tetragonal Si5GeN8 in I-4, no. 82 by PET-OMat-S+D3(BJ) (machine-learned potential) → enthalpy of mixing ΔH_mix from the I-43d end members Ge3N4 and Si3N4 4.404 meV per atom
tetragonal SiGe5N8 in I-4, no. 82 by r2SCAN+rVV10 (remark: doubtful: it includes the strain energy of another functional's geometry) → enthalpy of mixing ΔH_mix from the I-43d end members Ge3N4 and Si3N4 4.604 meV per atom